Simulation summary

1. Sc4InGeN2 (space group P-6m2): DFT-r2SCAN absorptive part of the interband relative permittivity at 0.5 eV 26, absorptive part of the interband relative permittivity at 0.75 eV 18, absorptive part of the interband relative permittivity at 1 eV 29, absorptive part of the interband relative permittivity at 1.25 eV 38, absorptive part of the interband relative permittivity at 1.5 eV 19, absorptive part of the interband relative permittivity at 2 eV 12
2. Y8GeAs3Se4 (space group R-3m): DFT-r2SCAN absorptive part of the interband relative permittivity at 0.5 eV 1.6, absorptive part of the interband relative permittivity at 0.75 eV 0.57, absorptive part of the interband relative permittivity at 1 eV 0.68, absorptive part of the interband relative permittivity at 1.25 eV 0.74, absorptive part of the interband relative permittivity at 1.5 eV 1.3, absorptive part of the interband relative permittivity at 2 eV 4.9
3. Mg2RhAl (space group P4mm): DFT-r2SCAN absorptive part of the interband relative permittivity at 0.5 eV 26, absorptive part of the interband relative permittivity at 0.75 eV 50, absorptive part of the interband relative permittivity at 1 eV 48, absorptive part of the interband relative permittivity at 1.25 eV 40, absorptive part of the interband relative permittivity at 1.5 eV 27, absorptive part of the interband relative permittivity at 2 eV 17
4. YPd2Ga2 (space group I4/mmm): DFT-r2SCAN absorptive part of the interband relative permittivity at 0.5 eV 94, absorptive part of the interband relative permittivity at 0.75 eV 55, absorptive part of the interband relative permittivity at 1 eV 36, absorptive part of the interband relative permittivity at 1.25 eV 21, absorptive part of the interband relative permittivity at 1.5 eV 14, absorptive part of the interband relative permittivity at 2 eV 7.3
5. Zr2Be17 (space group R-3m): DFT-r2SCAN absorptive part of the interband relative permittivity at 3 eV 16, absorptive part of the interband relative permittivity at 5 eV 11
6. inverse Heusler Mn2NiAl: DFT-r2SCAN absorptive part of the interband relative permittivity at 3 eV 18, absorptive part of the interband relative permittivity at 5 eV 7.9
7. TaPd6Pt (space group I4/mmm): DFT-r2SCAN absorptive part of the interband relative permittivity at 3 eV 18, absorptive part of the interband relative permittivity at 5 eV 5.7
8. Mn6CoNi (space group P4/mmm): DFT-r2SCAN absorptive part of the interband relative permittivity at 0.5 eV 22, absorptive part of the interband relative permittivity at 0.75 eV 17, absorptive part of the interband relative permittivity at 1 eV 23, absorptive part of the interband relative permittivity at 1.25 eV 32, absorptive part of the interband relative permittivity at 1.5 eV 42, absorptive part of the interband relative permittivity at 2 eV 36
9. Nb2NiSi2 (space group C2/m): DFT-r2SCAN absorptive part of the interband relative permittivity at 0.5 eV 68, absorptive part of the interband relative permittivity at 0.75 eV 46, absorptive part of the interband relative permittivity at 1 eV 39, absorptive part of the interband relative permittivity at 1.25 eV 29, absorptive part of the interband relative permittivity at 1.5 eV 27, absorptive part of the interband relative permittivity at 2 eV 22
10. LaPt2Sb2 (space group P4/nmm): DFT-r2SCAN absorptive part of the interband relative permittivity at 0.5 eV 57, absorptive part of the interband relative permittivity at 0.75 eV 47, absorptive part of the interband relative permittivity at 1 eV 27, absorptive part of the interband relative permittivity at 1.25 eV 18, absorptive part of the interband relative permittivity at 1.5 eV 17, absorptive part of the interband relative permittivity at 2 eV 18
11. Chevrel phase CaMo6S8: DFT-r2SCAN absorptive part of the interband relative permittivity at 0.5 eV 13, absorptive part of the interband relative permittivity at 0.75 eV 5.3, absorptive part of the interband relative permittivity at 1 eV 4.0, absorptive part of the interband relative permittivity at 1.25 eV 2.7, absorptive part of the interband relative permittivity at 1.5 eV 1.6, absorptive part of the interband relative permittivity at 2 eV 7.9
12. LaYSb (space group I4/mmm): r2SCAN+rVV10 absorptive part of the interband relative permittivity at 3 eV 9.4, absorptive part of the interband relative permittivity at 5 eV 10
13. SrLa3Ir8 (space group R3m): DFT-r2SCAN absorptive part of the interband relative permittivity at 3 eV 14, absorptive part of the interband relative permittivity at 5 eV 9.4
14. NiPd2Te2 (space group Ibam): DFT-r2SCAN absorptive part of the interband relative permittivity at 3 eV 8.7, absorptive part of the interband relative permittivity at 5 eV 6.7
15. CaRh2Al3 (space group Cmcm): DFT-r2SCAN absorptive part of the interband relative permittivity at 0.5 eV 80, absorptive part of the interband relative permittivity at 0.75 eV 64, absorptive part of the interband relative permittivity at 1 eV 36, absorptive part of the interband relative permittivity at 1.25 eV 19, absorptive part of the interband relative permittivity at 1.5 eV 13, absorptive part of the interband relative permittivity at 2 eV 12
16. Nb5GaP2 (space group I4/mcm): DFT-r2SCAN absorptive part of the interband relative permittivity at 3 eV 15, absorptive part of the interband relative permittivity at 5 eV 12
17. La3Au8Al3 (space group C2/m): DFT-r2SCAN absorptive part of the interband relative permittivity at 3 eV 8.8, absorptive part of the interband relative permittivity at 5 eV 7.7
18. AgAuNb2Se4 (space group P-3m1): DFT-r2SCAN absorptive part of the interband relative permittivity at 3 eV 11, absorptive part of the interband relative permittivity at 5 eV 11
19. MnNiCu2 (space group I4/mmm): DFT-r2SCAN absorptive part of the interband relative permittivity at 3 eV 15, absorptive part of the interband relative permittivity at 5 eV 7.3
20. Gd2Ir2Be (space group Immm): DFT-r2SCAN absorptive part of the interband relative permittivity at 0.5 eV 39, absorptive part of the interband relative permittivity at 0.75 eV 36, absorptive part of the interband relative permittivity at 1 eV 30, absorptive part of the interband relative permittivity at 1.25 eV 21, absorptive part of the interband relative permittivity at 1.5 eV 18, absorptive part of the interband relative permittivity at 2 eV 13
21. Na2GaAs2 (space group C2/m): DFT-r2SCAN absorptive part of the interband relative permittivity at 0.5 eV 5.6, absorptive part of the interband relative permittivity at 0.75 eV 1.5, absorptive part of the interband relative permittivity at 1 eV 1.6, absorptive part of the interband relative permittivity at 1.25 eV 2.1, absorptive part of the interband relative permittivity at 1.5 eV 3.5, absorptive part of the interband relative permittivity at 2 eV 4.3
22. Mg2Pd2Al (space group C2/c): DFT-r2SCAN absorptive part of the interband relative permittivity at 0.5 eV 91, absorptive part of the interband relative permittivity at 0.75 eV 71, absorptive part of the interband relative permittivity at 1 eV 48, absorptive part of the interband relative permittivity at 1.25 eV 28, absorptive part of the interband relative permittivity at 1.5 eV 20, absorptive part of the interband relative permittivity at 2 eV 16
23. Po (space group R-3m): r2SCAN+rVV10 absorptive part of the interband relative permittivity at 0.5 eV 11, absorptive part of the interband relative permittivity at 0.75 eV 2.8, absorptive part of the interband relative permittivity at 1 eV 1.2, absorptive part of the interband relative permittivity at 1.25 eV 0.59, absorptive part of the interband relative permittivity at 1.5 eV 0.35, absorptive part of the interband relative permittivity at 2 eV 0.15
24. Y2Pt3Si5 (space group Ibam): DFT-r2SCAN absorptive part of the interband relative permittivity at 0.5 eV 51, absorptive part of the interband relative permittivity at 0.75 eV 33, absorptive part of the interband relative permittivity at 1 eV 27, absorptive part of the interband relative permittivity at 1.25 eV 25, absorptive part of the interband relative permittivity at 1.5 eV 21, absorptive part of the interband relative permittivity at 2 eV 17